DFT results

self-trapped holes (a peroxide at charge +2) in amorphous InGaZnO4 (cooled at 270 K/ps), on atoms within a few Å of an O site at the top of the valence band, originally bonded to Zn at 1.95 Å, In at 2.10 Å, Ga at 2.12 Å, Ga at 2.13 Å, Fermi level at the conduction band minimum, against the perfect film by HISS (remark: a learned potential made the glass; not checked against measurements, and a related check on crystals missed; a single hole may be bound too weakly; one site in one model; includes a lasting rearrangement of the glass) => formation energy of the defect in the +1 charge state 2.66 eV
NH2(ads) on PhEt/Mo(110) (PhEt coverage 1.1 nm⁻²), 1.75 nm² cell, PhEt: ethylbenzene by RPBE//rev-vdW-DF2 (remark: the same calculation in rev-vdW-DF2 missed its lab check on clean surfaces) => formation energy ΔEf with respect to gaseous NH3 and H2 -0.67 eV
Ir(CH3C(O)CC(CH3)O)(C2H4)2/Ir(111) by optB88-vdW//rev-vdW-DF2 (remark: the same calculation in rev-vdW-DF2 missed its lab check; some starts fell apart, so it may be short-lived) => formation energy referenced to solid Ir and gas-phase CH4, H2O and H2 7.90 eV
Cl on O's site in amorphous In-Ga-Zn oxide (In:Ga:Zn = 1:1:4), mean over sites, Fermi level at the conduction band minimum, against ½Cl2 and ½O2 by HSE06 (remark: a learned potential made the glass; not checked against measurements) => formation energy of the defect in the +1 charge state 1.49 eV